Calculated properties

Q: What does r²SCAN give for Zr on Ga's site next to a vacancy of Ga in β-Ga2O3 (C2/m) (on the Ga site with 4 O neighbours at a mean 1.84 Å and the Ga site with 4 O neighbours at a mean 1.84 Å, net spin 1 μB at charge -1 and 0 μB at charge -2, in a metastable form at charge -1) (remark: it has rearranged away from the named sites; one charge is never the lowest (negative U); such energies were too low in their lab check)?
A: The vertical emission energy if radiative (electron capture at charge -1) is 1.21 eV.

Q: What does DD-r²SCAN give for fluorine on the oxygen site ($\mathrm{F_{O}}$) in zircon (ZrSiO$_{4}$) (M$_{tot}$ = 0 μ_B at q = +1, M$_{tot}$ = 1 μ_B at q = 0) (remark: one charge is never the lowest (negative U); such values missed their lab check)?
A: The vertical emission energy if radiative (electron capture at charge +1) is 0.33 eV, the vertical photoionization energy (electron release from charge 0) is 2.34 eV, the vertical emission energy if radiative (hole capture at charge 0) is 5.34 eV and the vertical photoionization energy (hole release from charge +1) is 7.35 eV.

Q: What does r²SCAN give for the copper–boron complex ($\mathrm{Cu_{i}}$–$\mathrm{B_{Si}}$) in low quartz (SiO$_{2}$) (M$_{tot}$ = 1 μ_B at q = +1, M$_{tot}$ = 0 μ_B at q = 0) (remark: such energies were too low in their lab check)?
A: The vertical emission energy if radiative (electron capture at charge +1) is 3.49 eV, the vertical photoionization energy (electron release from charge 0) is 5.72 eV, the vertical emission energy if radiative (hole capture at charge 0) is 0.88 eV and the vertical photoionization energy (hole release from charge +1) is 3.12 eV.

Task: estimate the HSE result for oxygen on the carbon site ($\mathrm{O_{C}}$) in 3C-SiC (No. 216) (M$_{tot}$ = 0 μ_B at q = +2, M$_{tot}$ = 1 μ_B at q = +1) (remark: such energies were too low in their lab check).
Answer: vertical emission energy if radiative (electron capture at charge +2) 0.21 eV, vertical photoionization energy (electron release from charge +1) 0.44 eV, vertical emission energy if radiative (hole capture at charge +1) 1.78 eV and vertical photoionization energy (hole release from charge +2) 2.01 eV

Task: estimate the DD-r²SCAN result for the vacancy–titanium complex ($\mathrm{Vac_{In}}$–$\mathrm{Ti_{In}}$) in cubic In$_{2}$O$_{3}$ (first In site 6-coordinate by O, mean 2.18 Å, second In site 6-coordinate by O, mean 2.19 Å, spin-only moments 1 μB (charge -1) and 0 μB (charge -2), charge -1 in a higher-lying local minimum) (remark: one charge is never the lowest (negative U); such values missed their lab check).
Answer: vertical emission energy if radiative (electron capture at charge -1) 0.26 eV and vertical photoionization energy (electron release from charge -2) 2.59 eV

Q: What does r²SCAN give for the hydrogen–vacancy complex ($\mathrm{H_{i}}$–$\mathrm{Vac_{N}}$) in β-Si$_{3}$N$_{4}$ (nitrogen site having 3 silicon neighbours, mean distance 1.74 Å, excess of spin-up over spin-down worth 1 μB at charge -1 and 0 μB at charge -2, charge -2 relaxed to a metastable form) (remark: one charge is never the lowest (negative U); such energies were too low in their lab check)?
A: The vertical emission energy if radiative (electron capture at charge -1) is 0.49 eV, the vertical photoionization energy (electron release from charge -2) is 2.60 eV, the vertical emission energy if radiative (hole capture at charge -2) is 2.39 eV and the vertical photoionization energy (hole release from charge -1) is 4.50 eV.

Task: estimate the DD-r²SCAN result for substitutional chlorine ($\mathrm{Cl_{C}}$) in C (No. 227) (M$_{tot}$ = 3 μ_B at q = 0, M$_{tot}$ = 2 μ_B at q = -1) (remark: the spin is unsure; such values missed their lab check).
Answer: vertical emission energy if radiative (electron capture at charge 0) 0.92 eV, vertical photoionization energy (electron release from charge -1) 1.83 eV, vertical emission energy if radiative (hole capture at charge -1) 3.76 eV and vertical photoionization energy (hole release from charge 0) 4.66 eV

Q: What does DD-r²SCAN give for nickel on the boron site ($\mathrm{Ni_{B}}$) in cubic BAs (M$_{tot}$ = 2 μ_B at q = -1, M$_{tot}$ = 1 μ_B at q = -2) (remark: such values missed their lab check)?
A: The vertical emission energy if radiative (electron capture at charge -1) is 0.07 eV, the vertical photoionization energy (electron release from charge -2) is 0.37 eV, the vertical emission energy if radiative (hole capture at charge -2) is 1.51 eV and the vertical photoionization energy (hole release from charge -1) is 1.81 eV.